monoclinic C7H5CuN6S (P2_1/c) by r2SCAN+rVV10 -> formation enthalpy 0.09 eV per atom
tetragonal Zn6AgMn (P4/mmm) by r2SCAN -> formation enthalpy -0.04 eV per atom
Na2AgCdCl5 (Cmc21) by r2SCAN+rVV10 -> formation enthalpy -1.54 eV per atom
C6H11NO (C2/c) by r2SCAN+rVV10 -> formation enthalpy -0.27 eV per atom
NdOs4B4 (P42/n) by r2SCAN -> formation enthalpy -0.43 eV per atom
hexagonal Ga5PdY3 (P-62m) by r2SCAN -> formation enthalpy -0.83 eV per atom
cubic AlFeMnV (F-43m) by r2SCAN -> formation enthalpy -0.25 eV per atom
monoclinic DyLa2Cs3S6 (C2/m) by r2SCAN+rVV10 -> formation enthalpy -2.18 eV per atom
cubic Ba3GeO (Pm-3m) by r2SCAN+rVV10 -> formation enthalpy -1.53 eV per atom
Ba6Pt2NBr3 (C2/m) by r2SCAN+rVV10 -> formation enthalpy -1.43 eV per atom
orthorhombic YB3O6 (Pca2_1) by r2SCAN -> formation enthalpy -2.95 eV per atom
Ca3Al4Si2 (C2/m) by r2SCAN -> formation enthalpy -0.38 eV per atom
tetragonal InAuLa2 (P4/mmm) by r2SCAN -> formation enthalpy -0.73 eV per atom
TlUTeO6 (Imma) by r2SCAN -> formation enthalpy -2.01 eV per atom
hexagonal Sn2Zr6P (P-62m) by r2SCAN -> formation enthalpy -0.81 eV per atom
cubic Pd7Te (Fm-3m) by r2SCAN -> formation enthalpy -0.12 eV per atom
tetragonal Mn2Cs3Br2Cl5 (I4/mmm) by r2SCAN+U+rVV10 -> formation enthalpy -1.95 eV per atom
orthorhombic V2O8S (Pnma) by r2SCAN+rVV10 -> formation enthalpy -2.00 eV per atom
rhombohedral RhSrF6 (R-3) by r2SCAN -> formation enthalpy -2.68 eV per atom
orthorhombic GaK2RbAs2 (Ibam) by r2SCAN+rVV10 -> formation enthalpy -0.57 eV per atom
AgCdAlF6 (P-31c) by r2SCAN -> formation enthalpy -2.77 eV per atom
hexagonal Cu2Pt3Y (P6/mmm) by r2SCAN -> formation enthalpy -0.66 eV per atom
monoclinic HgCuLi2F8 (C2/m) by r2SCAN -> formation enthalpy -2.01 eV per atom
monoclinic UIn2PbCl8 (P2/m) by r2SCAN+rVV10 -> formation enthalpy -1.56 eV per atom